First-principles data

rSCAN gives the Na2PtS2(100) surface (space group Immm) (thickness t = 10.6 Å) (remark: doubtful: it includes the strain energy of another functional's geometry) a specific surface energy of 1.29 J/m^2.
SOGGA gives a neutral Sn antisite on the Nb site (Sn_Nb) (next to 6 Sn and 8 V) in Nb3V4Sn2 (space group P-3m1) (36-atom supercell, referenced to the pure elements) (remark: doubtful: it includes the strain energy of another functional's geometry) a formation enthalpy of -0.25 eV.